Simulation summary

WC predicts that Al3GaAs2SbP [Pm] (remark: doubtful: it includes the strain energy of another functional's geometry) has a ΔH_mix relative to GaAl3As2Sb2 (Pm) and GaAl3As2P2 (Pm) of 25.69 meV/atom.